DFT results

We ran r2SCAN on a Zn atom (bonded to 4 O; 3.89 Å from the defect) at an O vacancy (charge 0; the missing O was bonded to 2 Ga and 2 Zn; nearest metals Zn at 1.6 Å, Zn at 1.6 Å, Ga at 1.9 Å, Ga at 2.5 Å and Ga at 3.5 Å) in amorphous oxide of Ga and Zn in the atomic ratio 2:1 (remark: not checked against measurements; a learned potential made the glass; with the core hole its sign may differ) and found that its Zn 1s XPS binding energy shift (initial-state approximation) referenced to the mean of all Zn sites in the defect-free film is 0.06 eV and its initial-state ΔBE(Zn 1s) vs. the same atom without the defect is 0.03 eV. When a Zn atom (neighbours O at 1.92, 1.95 and 2.00 Å; H at 1.63 Å; nearest metal Zn at 2.64 Å; 1.63 Å from the defect) at interstitial H (charge -1; as H on metal; nearest metals Zn at 1.6 Å, Zn at 1.7 Å, Zn at 2.9 Å, Zn at 3.2 Å and Zn at 3.2 Å) in amorphous oxide of In and Zn in the atomic ratio 1:5 is calculated with r2SCAN (remark: not checked against measurements; a learned potential made the glass; usually not the lowest form at this charge; includes a lasting rearrangement of the glass; without the cell's charged background, about 0.2 eV higher per unit of positive charge; with the core hole its sign may differ), the Zn 1s XPS binding energy shift (initial-state approximation) referenced to the mean of all Zn sites in the defect-free film is 0.27 eV and the initial-state ΔBE(Zn 1s) vs. the same atom without the defect is 0.12 eV. We ran r2SCAN on a Zn atom (neighbours O at 1.89, 2.04 and 2.06 Å; H at 1.66 Å; nearest metal Zn at 2.68 Å; 1.66 Å from the defect) at an O vacancy holding one H (charge +1; as H on metal; the missing O was bonded to 4 Zn; nearest metals Zn at 2.0 Å, Zn at 2.0 Å, Zn at 2.9 Å, Zn at 2.9 Å and Zn at 3.3 Å) in amorphous InGaZnO_x (In/Ga/Zn molar ratio 1/3/6) (remark: not checked against measurements; a learned potential made the glass; without the cell's charged background, about 0.2 eV higher per unit of positive charge; with the core hole its sign may differ) and found that its Zn 1s XPS binding energy shift (initial-state approximation) referenced to the mean of all Zn sites in the defect-free film is 0.96 eV and its initial-state ΔBE(Zn 1s) vs. the same atom without the defect is 0.51 eV. When a Zn atom (bonded to 4 O; 3.37 Å from the defect) at an O vacancy (charge 0; the missing O was bonded to 4 Zn; nearest metals Zn at 1.4 Å, Zn at 1.4 Å, Zn at 1.7 Å, Zn at 3.1 Å and Zn at 3.4 Å) in amorphous Ga-Zn oxide (Ga:Zn = 1:2) is calculated with r2SCAN (remark: not checked against measurements; a learned potential made the glass; with the core hole its sign may differ), the Zn 1s XPS binding energy shift (initial-state approximation) referenced to the mean of all Zn sites in the defect-free film is -0.47 eV and the initial-state ΔBE(Zn 1s) vs. the same atom without the defect is -0.38 eV. We ran r2SCAN on a Zn atom (bonded to 4 O; 3.41 Å from the defect) at interstitial H (charge -1; as H on metal; nearest metals Zn at 1.9 Å, In at 1.9 Å, Zn at 1.9 Å, Zn at 3.2 Å and Zn at 3.2 Å) in amorphous oxide of In and Zn in the atomic ratio 1:2 (remark: not checked against measurements; a learned potential made the glass; usually not the lowest form at this charge; includes a lasting rearrangement of the glass; without the cell's charged background, about 0.2 eV higher per unit of positive charge; with the core hole its sign may differ) and found that its Zn 1s XPS binding energy shift (initial-state approximation) referenced to the mean of all Zn sites in the defect-free film is -0.29 eV and its initial-state ΔBE(Zn 1s) vs. the same atom without the defect is -0.17 eV. We ran r2SCAN on a Zn atom (bonded to 4 O; 3.67 Å from the defect) (the higher in shift of 2 such) at an O vacancy (charge +2; the missing O was bonded to 2 Ga and 1 Zn; nearest metals Ga at 1.9 Å, Zn at 2.2 Å, Zn at 3.3 Å, Zn at 3.5 Å and Zn at 3.5 Å) in amorphous oxide of Ga and Zn in the atomic ratio 1:5 (remark: not checked against measurements; a learned potential made the glass; includes a lasting rearrangement of the glass; without the cell's charged background, about 0.2 eV higher per unit of positive charge; with the core hole its sign may differ) and found that its Zn 1s XPS binding energy shift (initial-state approximation) referenced to the mean of all Zn sites in the defect-free film is 0.10 eV and its initial-state ΔBE(Zn 1s) vs. the same atom without the defect is -0.15 eV. We ran r2SCAN on a Zn atom (with a share of the trapped electrons; neighbours O at 1.92, 1.99 and 2.00 Å; nearest metal Zn at 2.55 Å; 1.64 Å from the defect) at an O vacancy (charge 0; the missing O was bonded to 1 Ga and 3 Zn; nearest metals Zn at 1.6 Å, Zn at 1.6 Å, Zn at 1.9 Å, Ga at 2.2 Å and Ga at 3.2 Å) in amorphous oxide of Ga and Zn in the atomic ratio 1:1 (remark: not checked against measurements; a learned potential made the glass; with the core hole its sign may differ) and found that its Zn 1s XPS binding energy shift (initial-state approximation) referenced to the mean of all Zn sites in the defect-free film is 0.78 eV and its initial-state ΔBE(Zn 1s) vs. the same atom without the defect is 0.74 eV. We ran r2SCAN on a Zn atom (bonded to 4 O; 3.55 Å from the defect) at an O vacancy with one H 4.1 Å away (charge -1; as H on metal; the missing O was bonded to 2 Ga and 1 Zn; the metals nearest to the vacant site are In at 2.0 Å, In at 2.1 Å, In at 2.4 Å, Ga at 2.8 Å and Ga at 3.5 Å) in non-crystalline InGaZnO₄ (remark: not checked against measurements; a learned potential made the glass; it may ionize in a larger cell; metals trap two of the electrons, and in HSE06 such forms are almost never as stable as charge +1; without the cell's charged background, about 0.2 eV higher per unit of positive charge; with the core hole its sign may differ) and found that its Zn 1s XPS binding energy shift (initial-state approximation) referenced to the mean of all Zn sites in the defect-free film is 0.40 eV and its initial-state ΔBE(Zn 1s) vs. the same atom without the defect is -0.06 eV. When a Zn atom (bonded to 4 O; 2.68 Å from the defect) at an O vacancy (charge 0; the missing O was bonded to 3 In and 1 Zn; nearest metals In at 1.6 Å, In at 2.1 Å, In at 2.4 Å, Zn at 2.7 Å and In at 3.7 Å) in amorphous oxide of In and Zn in the atomic ratio 2:1 is calculated with r2SCAN (remark: not checked against measurements; a learned potential made the glass; it may ionize in a larger cell; with the core hole its sign may differ), the Zn 1s XPS binding energy shift (initial-state approximation) referenced to the mean of all Zn sites in the defect-free film is 0.55 eV and the initial-state ΔBE(Zn 1s) vs. the same atom without the defect is 0.30 eV.